Within DFT-HSE06, In replacing P near the interface between pseudomorphic In0.5Ga0.5As and the InP(001) substrate (distance from interface 1 into InP = 5.2 Å, 4 bonds to In) (remark: one site in one model; one charge is only metastable; not converged with the cell's size; this method missed its lab check) is found to have an E_T,vert(+2→+1) − E_V(In0.5Ga0.5As) of 0.08 eV, a relaxation energy after the vertical transition from charge +2 to +1 of 0.29 eV and a ΔQ (+2/+1) of 5.8 amu^½ Å. Within DFT-HSE06, Ga at the As site near the cation-terminated In0.5Ga0.5As(001) interface with Al2O3 on top (in In0.5Ga0.5As, 7.9 Å from Al2O3/In0.5Ga0.5As interface 2, lower cation-terminated In0.5Ga0.5As(001) face, site coordinated by 2 Ga and 2 In) (remark: one site in one model; this method missed its lab check) is found to have an E_T,vert(0→-1) − E_V(In0.5Ga0.5As) of 0.70 eV, a relaxation energy after the vertical transition from charge 0 to -1 of 0.28 eV, an E_T,vert(-1→0) − E_V(In0.5Ga0.5As) of 0.19 eV, a relaxation energy after the vertical transition from charge -1 to 0 of 0.23 eV and a ΔQ (0/-1) of 4.5 amu^½ Å.